First-principles data

With RPBE, we obtain for PtVS4 (space group No. 10) a magnetization M of 0.2 μB/atom.
Calculations on tetragonal strontium magnesium tungstate with DFT-r2SCAN yield a V/N of 12 A^3/atom.
With DFT-PBE, we obtain for ZrMoN2 (space group P-3m1) (+1% biaxial strain in the (11-20) plane) a density of states N(E) averaged over approximately EF ± 0.2 eV of 0.329 states/eV per atom, an energy difference ΔE with respect to the unstrained lattice of 3.842 meV atom⁻¹ and a mean in-plane stress σ∥ (positive = tensile) of 5.910 GPa.
Calculations on MoTiPb2O6 (space group No. 87) with vdW-DF2 yield a density of states N(E) averaged over approximately EF ± 0.2 eV of 0.479 states/eV per atom.
Calculations on PbSi2N4 (space group P21/m) with optB88-vdW yield an effective mass of electrons of 0.42 m_0.
Calculations on WC-type niobium nitride (+2% axial strain in the [0001] direction) with TPSS yield a density of states N(E) averaged over approximately EF ± 0.2 eV of 0.092 states/eV per atom.
With DFT-PBEsol, we obtain for WV3Si2Ge2 (space group Pm) (+3% shear strain between [010] and [100]) a calculated bandgap energy of 0.0 eV.
With DFT-r2SCAN, we obtain for niobium oxytribromide (NbOBr3) (space group No. 12) (remark: doubtful) an orientationally averaged effective hole mass (harmonic average) of 1.017 m_0.
With GW (G₀W₀@PBEsol), we obtain for HfIn2MgO6 (space group No. 164) a calculated Eg^dir of 2.812 eV.
Calculations on 3R-copper indium oxide (+1% equibiaxial strain in (0001)) with revPBE yield an energy difference ΔE with respect to the unstrained lattice of 1.454 meV atom⁻¹ and a mean in-plane stress σ∥ (positive = tensile) of 1.549 GPa.
Calculations on β-germanium nitride (space group No. 176) (-0.8% axial strain in the [0001] direction) with DFT-PBE yield a V/N of 13 A^3/atom.
In experiments on InN (P63mc), the Debye temperature is 674 K (300 K). Calculations on cubic indium nitride with GFN1-xTB (tight binding) yield a polycrystalline transverse sound velocity of 2.229 km/s and a Debye temperature (elastic) of 286.9 K.
With DFT-PBEsol, we obtain for In8NAs4Sb3 (space group No. 156) a calculated density of 5.753 g/cm^3, an average nearest-neighbor distance ⟨dNN⟩ of 2.596 angstrom, a unit cell dimension a of 4.316 angstrom, a cell parameter along the c axis of 28.58 angstrom and a mean first-shell distance at the In site of 2.651 angstrom.
Calculations on ZnKCO3F (space group No. 187) with r2SCAN+rVV10 yield an effective mass of electrons of 0.42 m_0.
With r2SCAN+rVV10, we obtain for GaBAsP (space group No. 160) (-0.75% axial strain in the [1-100] direction) a V/N of 17 A^3/atom.
With RPBE, we obtain for ordered Ge0.25Si0.75 (space group No. 8) (uniaxially strained by +2% along [001], zero transverse strain) an orientationally averaged effective hole mass (harmonic average) of 0.261 m_0.
With PET-OMat-S (machine-learned potential), we obtain for In6PSb5 (space group No. 115) (remark: without LO-TO splitting) a top zone-centre optical mode of 254 cm-1.
Calculations on Sn2NF (space group No. 31) with rev-vdW-DF2 yield a V/N of 19 A^3/atom.
With DFT-PBEsol, we obtain for AgRbI2 (space group No. 164) a lowest q = 0 optical phonon frequency ν_opt (minus sign if imaginary) of 48.33 cm-1.
With PBE+D3(BJ), we obtain for Li2KAsO4 (space group No. 121) (remark: doubtful) an orientationally averaged effective hole mass (harmonic average) of 2.850 m_0.
Calculations on ordered Ta0.6Nb0.4N (space group No. 38) with PET-OMAD-S (machine-learned potential) yield a G_Hill of 197.1 GPa, a Young's modulus E in the Hill approximation of 487.2 GPa, a polycrystalline Poisson's ratio ν (Hill average) of 0.236, a speed of sound (longitudinal, polycrystalline) of 6.770 km/s, a polycrystalline transverse sound velocity of 3.979 km/s and a Debye temperature (elastic) of 596.7 K.
With DFT-PBE, we obtain for Ga6BSi2 (space group No. 189) an E_f of 0.3 eV atom⁻¹.
With DFT-PBE, we obtain for MgFeCo2 (space group No. 225) (remark: without LO-TO splitting) a top zone-centre optical mode of 354 cm-1.
Measurements on unstrained FeSb2 (loellingite, Pnnm) find a density of 8.154 g/cm³ (298 K). Calculations on iron diantimonide (FeSb2) (space group No. 140) (+0.5% axial strain in the [001] direction) with DFT-PBEsol yield a unit cell dimension a of 6.276 angstrom, a cell parameter along the c axis of 5.694 angstrom, a calculated density of 8.865 g/cm^3, an average nearest-neighbor distance ⟨dNN⟩ of 2.741 angstrom, a shortest Sb–X distance (X in the first shell) of 2.741 angstrom and a distance from antimony to the furthest atom in its first coordination sphere of 3.525 angstrom.